Calculated properties

Be_Ti substitutional defect in amorphous Ti42C17N41, averaged over sites
functional: r²SCAN
remark: not checked against measurements; a learned potential made the glass; some hops differ from the host atom's; sites were chosen for an easy hop of the host's atom
vacancy binding energy, Eb, with a neighbouring Ti vacancy (positive if attractive): 0.06 eV

the gas-phase protolysis Zr(N(CH3)2)4 + N2H4 → Zr(N(CH3)2)3(NH2NH) + HN(CH3)2
functional: ωB97X-D3(BJ)
ΔS_rxn at 298 K and 1 bar: 5.7 J/(mol K)
ZPE contribution to the enthalpy of reaction: 2.7 kJ mol⁻¹

reaction AlH2(Me-amd)* → AlH(Me-amd)* + H* on Al-terminated NiAl(100), Me-amd: N,N'-dimethylacetamidinate
functional: RPBE//rev-vdW-DF2
remark: this method puts whole depositions too far uphill
reaction energy E_rxn, non-interacting separate adsorbates: 0.02 eV

bare monoclinic HfO2(001) substrate, ordered monolayer of the phosphonic acid C6H2F5O3P (R-PO(OH)2 → RPO3H* + H*, R = pentafluorophenyl, H* on a surface anion), 1-molecule cell, 1.9 molecules/nm²
functional: BEEF-vdW on rev-vdW-DF2 geometries
remark: not checked against measurements; the surface may rebuild to a lower form; protons moved, so the layer isn't quite the equation's product; includes a rearrangement of the surface; the reference surface relaxed to a lower form
per-molecule reaction energy ΔEr (from the uncoated surface and gaseous reactant, ΔEr < 0 favorable): -3.69 eV